First-principles data

Crystal, Symmetry, Theory, Mean distance from Mn to its 2 nearest neighbours [Å]
Mn4VPtC2, Immm, DFT (r2SCAN), 1.967